Compound; Case; Theory; Remark; Isotropic hyperfine parameter a for ⁴⁷Ti [MHz]; Axial component of the ⁴⁷Ti hyperfine tensor, (A∥ − a_iso)/2 [MHz]
rutile (O2Ti); Os incorporated on the Ti sublattice (Os(Ti)), charge 0, spin 1, about D2h symmetry, nucleus: Ti with 6 O at 1.91 to 2.00 Å, 3.59 Å from the atom with the most spin, mean of 4 alike; PBEsol on HSE06 geometries; hardly checked against measurements for such a metal; -0.21; -0.39
tetragonal O3SrTi; Co incorporated on the Ti sublattice (Co(Ti)), charge +1, spin 1, about C1 symmetry, nucleus: Ti with 6 O at 1.84 to 2.11 Å, 3.96 Å from the atom with the most spin; DD-PBE0 on HSE06 geometries; "hardly checked against measurements for such a metal; a lower, rearranged state exists; some of the distortion may be the host's own"; 0.11; 0.28